{"compound": "Li5Sn2", "space_group": "R-3m", "method": "r2SCAN", "Fermi-level density of states g(E_F) in the presence of SOC [per eV per atom]": 0.16}